## (100) MgMo2Si2 surface in P4/mbm, #127, 9.9 Å thick
r2SCAN+SOC results
density of states within about 0.2 eV of the Fermi level: 0.704 states/eV per atom